Simulation summary

| Crystal | System | Method | Remark | Result |
|---|---|---|---|---|
| acid dissociation [Cr(C₆H₅O₂)(H₂O)₄]²⁺ ⇌ [Cr(C₆H₄O₂)(H₂O)₄]⁺ + H⁺ in water | ligand, in any protonation state: catecholate | PBE0-D3(BJ)/SMD//B3LYP-D4 with no outer waters and a literature proton hydration energy | the same calculation in ωB97M-V/SMD missed its lab check; the method's mean absolute error on like measurements is 4.1 log units | negative base-10 logarithm of the acid dissociation constant at 25 °C -5.0 |
| acid dissociation [Pd(HSO₄)(H₂O)₃]⁺ ⇌ [Pd(SO₄)(H₂O)₃] + H⁺ in water | ligand, in any protonation state: sulfate | r²SCAN-D4/SMD//B3LYP-D4 with 12 explicit outer waters | the same calculation in ωB97M-V/SMD missed its lab check; the method's mean absolute error on like measurements is 2.6 log units; a species often fell apart among outer waters | negative base-10 logarithm of the acid dissociation constant at 25 °C -6.7 |
| the aqueous equilibrium [Zn(C2H6O7P2)(H2O)4] ⇌ [Zn(C2H5O7P2)(H2O)4]⁻ + H⁺ | ligand, in any protonation state: 1-hydroxyethane-1,1-diphosphonate | PBE0-D3(BJ)/SMD//B3LYP-D4 with no outer waters and a literature proton hydration energy | the same calculation in ωB97M-V/SMD missed its lab check; the method's mean absolute error on like measurements is 4.1 log units | negative base-10 logarithm of the acid dissociation constant at 25 °C 7.4 |
| acid dissociation [Ba(C₃H₃O₄)(H₂O)₈]⁺ ⇌ [Ba(C₃H₂O₄)(H₂O)₈] + H⁺ in water | ligand, in any protonation state: malonate | ωB97M-V/C-PCM//B3LYP-D4 with no outer waters and a literature proton hydration energy | the same calculation in ωB97M-V/SMD missed its lab check | negative base-10 logarithm of the acid dissociation constant at 25 °C 6.7 |
| deprotonation of [As(C₆H₄O₂)(OH)] to [AsO(C₆H₄O₂)]⁻ and H⁺ in aqueous solution | ligand, in any protonation state: catecholate | ωB97M-V/SMD//B3LYP-D4 with no outer waters and a literature proton hydration energy | this method missed its lab check; the method's mean absolute error on like measurements is 4.1 log units | negative base-10 logarithm of the acid dissociation constant at 25 °C 10.3; ΔrG⦵(25 °C) 58.6 kJ mol⁻¹ |
| the aqueous equilibrium [Zr(C2H4NO2)2(OH)2(H2O)] ⇌ [Zr(C2H4NO2)2(OH)3]⁻ + H⁺ | ligand, in any protonation state: glycinate | ωB97M-V/C-PCM//B3LYP-D4 with no outer waters and a literature proton hydration energy | the same calculation in ωB97M-V/SMD missed its lab check | negative base-10 logarithm of the acid dissociation constant at 25 °C 4.3 |
| the aqueous equilibrium [Hf(H3SiO4)2(OH)2(H2O)2] ⇌ [Hf(H3SiO4)2(OH)3(H2O)]⁻ + H⁺ | ligand, in any protonation state: silicate | PBE0-D3(BJ)/SMD//B3LYP-D4 with 12 explicit outer waters | the same calculation in ωB97M-V/SMD missed its lab check; the method's mean absolute error on like measurements is 2.2 log units | negative base-10 logarithm of the acid dissociation constant at 25 °C 4.3 |
| acid dissociation [Sc(C₂O₄)(H₂O)₅]⁺ ⇌ [Sc(C₂O₄)(OH)(H₂O)₄] + H⁺ in water | ligand, in any protonation state: oxalate | r²SCAN-D4/SMD//B3LYP-D4 with 12 explicit outer waters | the same calculation in ωB97M-V/SMD missed its lab check; the method's mean absolute error on like measurements is 2.6 log units | negative base-10 logarithm of the acid dissociation constant at 25 °C 6.1 |
| acid dissociation [Mn(C₃H₃O₄)(H₂O)₄]⁺ ⇌ [Mn(C₃H₂O₄)(H₂O)₄] + H⁺ in water | ligand, in any protonation state: malonate | ωB97M-V/SMD//B3LYP-D4 with 12 explicit outer waters | this method missed its lab check; the method's mean absolute error on like measurements is 1.6 log units | negative base-10 logarithm of the acid dissociation constant at 25 °C 2.1; ΔrG⦵(25 °C) 12.0 kJ mol⁻¹ |
| reaction [Cd(C₅H₇O₂)(H₂O)₅]⁺ ⇌ [Cd(C₅H₇O₂)(OH)(H₂O)₂] + 2 H₂O + H⁺ in aqueous solution | ligand, in any protonation state: acetylacetonate | ωB97M-V/C-PCM//B3LYP-D4 with no outer waters and a literature proton hydration energy | the same calculation in ωB97M-V/SMD missed its lab check | negative base-10 logarithm of the acid dissociation constant at 25 °C 7.8 |
| loss of H⁺ from [Ru(C₁₀H₁₂N₂O₈)(H₂O)]⁻ to give [Ru(C₁₀H₁₂N₂O₈)(OH)]²⁻ in aqueous solution | ligand, in any protonation state: ethylenediaminetetraacetate | ωB97M-V/SMD//B3LYP-D4 with 12 explicit outer waters | this method missed its lab check; the method's mean absolute error on like measurements is 1.6 log units; a structure keeps a stray imaginary mode | negative base-10 logarithm of the acid dissociation constant at 25 °C 6.1; ΔrG⦵(25 °C) 34.8 kJ mol⁻¹ |
| acid dissociation [Y(H₂PO₄)(H₂O)₇]²⁺ ⇌ [Y(HPO₄)(H₂O)₇]⁺ + H⁺ in water | ligand, in any protonation state: phosphate | r²SCAN-D4/SMD//B3LYP-D4 with 12 explicit outer waters | the same calculation in ωB97M-V/SMD missed its lab check; the method's mean absolute error on like measurements is 2.6 log units | negative base-10 logarithm of the acid dissociation constant at 25 °C -1.8 |
| the aqueous equilibrium [Mn(C2H3O2)(H2O)4]⁺ + H2O ⇌ [Mn(C2H3O2)(OH)(H2O)4] + H⁺ | ligand, in any protonation state: acetate | r²SCAN-D4/SMD//B3LYP-D4 with no outer waters and a literature proton hydration energy | the same calculation in ωB97M-V/SMD missed its lab check; the method's mean absolute error on like measurements is 4.0 log units | negative base-10 logarithm of the acid dissociation constant at 25 °C 12.1 |
| the aqueous equilibrium [Sn(SO4)(H2O)3] ⇌ [Sn(SO4)(OH)(H2O)2]⁻ + H⁺ | ligand, in any protonation state: sulfate | r²SCAN-D4/SMD//B3LYP-D4 with 12 explicit outer waters | the same calculation in ωB97M-V/SMD missed its lab check; the method's mean absolute error on like measurements is 2.6 log units | negative base-10 logarithm of the acid dissociation constant at 25 °C 1.5 |
| acid dissociation [Au(C₂H₄O₂)(OH)(H₂O)₂]²⁺ ⇌ [Au(C₂H₃O₂)(OH)(H₂O)₂]⁺ + H⁺ in water | ligand, in any protonation state: acetate | PBE0-D3(BJ)/SMD//B3LYP-D4 with no outer waters and a literature proton hydration energy | the same calculation in ωB97M-V/SMD missed its lab check; the method's mean absolute error on like measurements is 4.1 log units | negative base-10 logarithm of the acid dissociation constant at 25 °C -9.6 |
| aqueous equilibrium [GeCl(H₂O)₂]⁺ + H₂O ⇌ [GeCl(OH)(H₂O)₂] + H⁺ | - | ωB97M-V/C-PCM//B3LYP-D4 with no outer waters and a literature proton hydration energy | the same calculation in ωB97M-V/SMD missed its lab check | negative base-10 logarithm of the acid dissociation constant at 25 °C -9.2 |